Within DFT-r2SCAN, VCrIr3Co3 (space group P-6m2) (remark: doubtful) is found to have a formation energy of -0.20 eV per atom. Ca2HgZnS4 (space group R3m) was studied in DFT-PBEsol, where its formation energy equals -1.14 eV per atom. Within vdW-DF2, ZnIn4P4S (space group R3m) is found to have a formation energy of -0.35 eV per atom. Within SevenNet-l3i5 (machine-learned potential), In3Ga4SbAs6 (space group Cm) is found to have a formation energy of -0.26 eV per atom. Within r²SCAN+rVV10, CuHg2ScSe4 (space group I-4) (remark: doubtful: it includes the strain energy of another functional's geometry) is found to have a formation energy of -0.67 eV per atom. Within DFT-PBEsol, Ag2HgPbTe4 (space group I-42m) is found to have a formation energy of -0.05 eV per atom. Within PBEsol+D3(BJ), ZnHgS2 (space group Pmn21) is found to have a formation energy of -0.47 eV per atom. Within PET-OMAD-S (machine-learned potential), RbLi2PBr6 (space group R-3) is found to have a formation energy of -1.21 eV per atom.